First-principles data

## K2Ga2As3 in P21/c, No. 14, uniaxial [100] strain of +1.5%
DD-PBE0 results
calculated Eg^dir: 1.637 eV

## Mg2Ge2Se3Te3 in Cm, +2% biaxial strain in the (001) plane
r2SCAN+rVV10 results
remark: doubtful: the cell's symmetry or starting geometry may have kept it from a lower structure
volume per atom: 26.4 A^3/atom

## C34H42N6NiS4 in P-1, No. 2
HSE06+D3(BJ) results
remark: doubtful: the cell isn't fully relaxed
calculated Eg^dir: 1.380 eV

## MgTaCo6 in P4/mmm, No. 123
SevenNet-0 (machine-learned potential) results
bulk modulus: 158 GPa

## lead carbonate in Pmmn, No. 59
HSE results
density ρ: 6.807 g cm⁻³
mean nearest-neighbour distance: 1.531 angstrom
lattice parameter a: 5.317 angstrom
b lattice parameter: 5.262 angstrom
length of lattice vector c: 4.660 angstrom
average of the 16 shortest interatomic distances from the Pb site: 2.952 angstrom
observed: PbCO3 (cerussite, Pnma): density 6.6 g/cm³ (298 K)

## K2BaIrO4 in I-4m2, No. 119, +2% biaxial strain parallel to (001)
AK13 results
net magnetization: 0.00 μ_B/atom

## LaAuO2 in Pnnm
HSE results
lattice parameter a: 5.574 angstrom
b lattice parameter: 6.451 angstrom
length of lattice vector c: 3.809 angstrom
density ρ: 8.919 g cm⁻³
mean nearest-neighbour distance: 2.115 angstrom
shortest Au–X distance (X in the first shell): 2.000 angstrom

## MgLa2Co2 in Cmmm, +1.2% uniaxial strain along [001]
GGA-PBEsol results
density of states within about 0.2 eV of the Fermi energy: 1.154 states/eV per atom
spin polarization around the Fermi energy: -29.66 %
maximum local spin moment: 0.866 μB
total energy per atom referenced to zero strain: 0.209 meV per atom
axial stress under uniaxial loading (tensile positive): 0.509 GPa

## AlGa3Se4Te2 in Cm, No. 8
PET-OMAD-S+D3(BJ) (machine-learned potential) results
formation enthalpy: -0.44 eV/atom

## NaCl-type cadmium telluride, -1.5% biaxial strain parallel to (111)
optB88-vdW results
density of states within about 0.2 eV of the Fermi energy: 0.500 states/eV per atom
average band velocity magnitude at EF: 5.636 10⁵ m/s

## MnPt6Ni in P4/mmm, No. 123
PET-OMat-S (machine-learned potential) results
bulk modulus: 194 GPa

## Pt2Au in Fd-3m, No. 227
r²SCAN results
formation enthalpy: 0.20 eV/atom